Crystal	Case	Theory	Remark	0 K thermochemical limit for the reaction [eV]
TiBr + O⁻ channel of DEA to gaseous TiOBr	-	B2GP-PLYP-D3(BJ)//ωB97X-D3(BJ)	not checked against measurements	5.82
gas-phase dissociative ionization e⁻ + GeMe3(iPr) → GeMe3⁺ + iPr + 2 e⁻	-	PBE0-D3(BJ)//ωB97X-D3(BJ)	not checked against measurements	9.26
dissociative electron capture by gaseous GeF4(NH3) to form the GeF4⁻ anion and neutral NH3	-	B2GP-PLYP-D3(BJ)//ωB97X-D3(BJ)	not checked against measurements	-0.67
the gas-phase dissociative ionization e⁻ + InMeI2 → InI2 + CH3⁺ + 2 e⁻	-	r2SCAN-D4//ωB97X-D3(BJ)	not checked against measurements	12.38
gas-phase electron-impact dissociative ionization Co(SiCl3)(CO)2 + e⁻ → CO⁺ + Co(SiCl3)(CO) + 2e⁻	-	r2SCAN-D4//ωB97X-D3(BJ)	not checked against measurements; a ground state's spin is unsure	15.20
gas-phase ion-pair formation e⁻ + InMe2(NHtBu) → InMe2⁻ + NHtBu⁺ (rearranged) + e⁻	-	B2GP-PLYP-D3(BJ)//ωB97X-D3(BJ)	not checked against measurements	6.73
gas-phase ion-pair formation e⁻ + Ir(Me-amd)(CO) → Ir(Me-amd)⁻ (rearranged) + CO⁺ + e⁻	Me-amd: N,N'-dimethylacetamidinato	r2SCAN-D4//ωB97X-D3(BJ)	not checked against measurements; includes a large, rough spin-orbit shift	16.54
gas-phase dissociative ionization e⁻ + SiH2Me → SiHMe⁺ + H + 2 e⁻	-	ωB97M-V//ωB97X-D3(BJ)	not checked against measurements	11.05
ZrF3(CO) + F⁻ channel of DEA to gaseous ZrF4(CO)	-	r2SCAN-D4//ωB97X-D3(BJ)	not checked against measurements	2.91
process RhBr(g) + e⁻ → Rh(g) + Br⁺(g) + 2e⁻	-	ωB97M-V//ωB97X-D3(BJ)	not checked against measurements; includes a large, rough spin-orbit shift; a ground state's spin is unsure; an atom's spin-orbit lowering may be too small	14.91
OH⁻ formation from IrO2(OH) by gas-phase DEA with loss of neutral IrO2	-	PBE0-D3(BJ)//ωB97X-D3(BJ)	not checked against measurements	1.96
ionizing collision of an electron with a free BClBr2 molecule producing BBr2 + Cl⁺ + 2e	-	B2GP-PLYP-D3(BJ)//ωB97X-D3(BJ)	not checked against measurements	17.85
process PN(g) + e⁻ → P(g) + N⁺(g) + 2e⁻	parent molecule: phosphorus mononitride	ωB97M-V//ωB97X-D3(BJ)	not checked against measurements	20.81
electron-impact ion-pair formation from gas-phase MoO2Cl2(AsH3) giving MoOCl2(AsH3)⁺ and O⁻	-	B2GP-PLYP-D3(BJ)//ωB97X-D3(BJ)	not checked against measurements	11.86
gas-phase dissociative electron attachment e⁻ + Mo(NCMe)2 → Mo(NCMe)⁻ + MeCN	NCMe: acetonitrile	r2SCAN-D4//ωB97X-D3(BJ)	not checked against measurements; an electronic state is unsure; a ground state's spin is unsure	-0.28
the gas-phase dissociative ionization e⁻ + MoCl4(OEt) → MoCl4 + OEt⁺ (rearranged) + 2 e⁻	-	r2SCAN-D4//ωB97X-D3(BJ)	not checked against measurements	8.76
gas-phase dissociative ionization e⁻ + SnMe3Ph → SnMe3 + Ph⁺ + 2 e⁻	-	ωB97M-V//ωB97X-D3(BJ)	not checked against measurements	11.51
gas-phase ion-pair formation e⁻ + Zr(NMe2)3 → Zr(NMe2)2⁺ + NMe2⁻ + e⁻	-	B2GP-PLYP-D3(BJ)//ωB97X-D3(BJ)	not checked against measurements	8.88
GeH2Br⁺ + Br + 2e⁻ channel in electron ionization of gaseous GeH2Br2	-	ωB97M-V//ωB97X-D3(BJ)	not checked against measurements	11.18
dissociative electron attachment to gas-phase MoI4 yielding MoI3⁻ + I	-	CCSD(T)//ωB97X-D3(BJ)	not checked against measurements; a large triples correction	-0.74
CoO + I⁻ channel of DEA to gaseous CoOI	-	ωB97M-V//ωB97X-D3(BJ)	not checked against measurements	-0.29
ion-pair process e⁻ + C2F5CN → [CF2CN]⁻ + [CF3]⁺ + e⁻ (gas phase)	parent molecule: pentafluoropropionitrile	B2GP-PLYP-D3(BJ)//ωB97X-D3(BJ)	not checked against measurements	10.77
gas-phase dissociative electron attachment e⁻ + BCl3(OMe2) → BCl2(OMe2)⁻ (as loosely held pieces) + Cl	-	ωB97M-V//ωB97X-D3(BJ)	not checked against measurements	2.83
gas-phase electron-impact dissociative ionization e + Cr(PF3)3 → Cr(PF3)2⁺ + PF3 + 2e	-	ωB97M-V//ωB97X-D3(BJ)	not checked against measurements; a ground state's spin is unsure	6.40